{"formula": "rhombohedral SrIn2SnO6", "sg": "R-3", "case": "biaxially strained by +1% in the (0001) plane, cell otherwise fixed", "xc": "SevenNet-l3i5 (machine-learned potential)", "strain energy Es [meV per atom]": 2.743, "⟨σ∥⟩ (tension positive) [GPa]": 2.661}
{"formula": "tetragonal lead(IV) sulfide (PbS2)", "sg": "I4/mcm", "xc": "SevenNet-0 (machine-learned potential)", "atomic volume [Å³ per atom]": 24.4}
{"formula": "cubic AlRu7", "sg": "Fm-3m", "xc": "PET-OMat-S (machine-learned potential)", "ΔEf [eV/atom]": 0.04}
{"formula": "orthorhombic LaY5IrSe2", "sg": "Amm2", "xc": "r2SCAN", "atomic volume [Å³ per atom]": 25.7}
{"formula": "La3Fe2O7", "sg": "I4/mmm", "xc": "MACE-MPA-0 (machine-learned potential)", "elastic stiffness c44 [GPa]": 51.68, "Poisson's ratio (Voigt–Reuss–Hill average)": 0.319, "polycrystalline longitudinal elastic wave velocity vl [km s⁻¹]": 5.637, "aggregate shear-wave velocity VS [km s⁻¹]": 2.905, "Debye temperature derived from elastic moduli [K]": 408.7}
{"formula": "tetragonal ZrPt5Ag2", "sg": "I4/mmm", "xc": "WC", "mean density of states in a window of roughly ±0.2 eV centred on EF [states/eV per atom]": 0.646}
{"formula": "triclinic C6H10N22O4", "sg": "P-1", "case": "at 1.5 GPa", "xc": "rVV10", "lowest ω_opt(Γ) (< 0 if imaginary) [cm-1]": 58.60}
{"formula": "trigonal Hf5Mo4", "sg": "P-3m1", "xc": "PBEsol", "elastic stiffness c33 [GPa]": 243.3, "elastic stiffness c44 [GPa]": 49.83, "Poisson's ratio (Voigt–Reuss–Hill average)": 0.345, "polycrystalline longitudinal elastic wave velocity vl [km s⁻¹]": 4.184, "aggregate shear-wave velocity VS [km s⁻¹]": 2.035, "Debye temperature derived from elastic moduli [K]": 258.6}
{"formula": "tetragonal WRu3NiSi5", "sg": "P4mm", "xc": "HSE06", "mean density of states in a window of roughly ±0.2 eV centred on EF [states/eV per atom]": 0.363}
{"formula": "Cd2Ta2O7", "sg": "C2/m", "case": "on the lattice of Ca2Ta2O7", "xc": "HSE06", "mean nearest-neighbour (NN) spacing [Å]": 1.943, "mean bond length between the Cd site and its 6 nearest neighbours [Å]": 2.355}
{"formula": "tetragonal carbon disulfide (CS2)", "sg": "P42/mnm", "case": "at 1.5 GPa", "xc": "HSE06+D3", "calculated minimum direct band gap [eV]": 3.604}
{"formula": "h-ditungsten trinitride", "case": "at 4.5 GPa", "xc": "r2SCAN+D3(BJ)", "atomic volume [Å³ per atom]": 10.7}
{"formula": "AuNiO2", "sg": "C2/c", "xc": "r2SCAN", "mean density of states in a window of roughly ±0.2 eV centred on EF [states/eV per atom]": 0.396, "spin polarization P close to the Fermi level [%]": 78.37, "largest local spin magnetic moment μ_spin [Bohr magnetons]": 1.203}
{"formula": "tetragonal Ru4IrCoSi2", "sg": "P-4m2", "xc": "LDA", "net spin moment [μB per atom]": 0.12}
{"formula": "orthorhombic Li2PbGeS3Se", "sg": "Cmm2", "case": "Cm configuration, 44% heteroatomic pairs", "xc": "WC", "hole conductivity effective mass (directional harmonic mean) [m₀]": 0.997}
{"formula": "tetragonal CaPt2AlSn", "sg": "P4/nmm", "xc": "PET-MAD-S 1.6 (machine-learned potential)", "bulk modulus B [GPa]": 79}
{"formula": "BaMnAs", "sg": "P4/nmm", "case": "on the lattice of BaMnP", "xc": "PBEsol+DMFT", "largest local d moment surviving at long times in the paramagnet [Bohr magnetons]": 2.234, "largest instantaneous d-electron local moment [Bohr magnetons]": 2.788}
{"formula": "tetragonal Mg3La4Ge", "sg": "P4/mmm", "case": "(110) in-plane biaxial strain of +1%", "xc": "HSE06", "mean density of states in a window of roughly ±0.2 eV centred on EF [states/eV per atom]": 0.662}
{"formula": "orthorhombic RbMgInTe2", "sg": "Cmme", "xc": "r2SCAN", "theoretical density [g/cc]": 3.854, "mean nearest-neighbour (NN) spacing [Å]": 3.053, "a-axis lattice constant [Å]": 6.109, "lattice constant b [Å]": 15.98, "unit-cell parameter c [Å]": 8.472, "mean bond length between the In site and its 2 nearest neighbours [Å]": 3.054}
{"formula": "tetragonal CaFeC", "sg": "P4/nmm", "xc": "HSE06", "mean density of states in a window of roughly ±0.2 eV centred on EF [states/eV per atom]": 0.235}
{"formula": "hexagonal NiAuPd3Al", "sg": "P-6m2", "xc": "PBEsol", "ΔEf [eV/atom]": -0.27}
{"formula": "monoclinic CsGa5S8", "sg": "C2/m", "xc": "PBEsol", "ΔEf [eV/atom]": -0.75}
{"formula": "cubic Ba2IrCuO6", "sg": "Fm-3m", "xc": "PET-OMat-S (machine-learned potential)", "remark": "without LO-TO splitting", "top zone-centre optical mode [cm-1]": 591}
{"formula": "LaMgAl4", "sg": "F-43m", "xc": "MACE-MPA-0 (machine-learned potential)", "remark": "doubtful: the cell is unstable against strain in DFT", "bulk modulus B [GPa]": 59}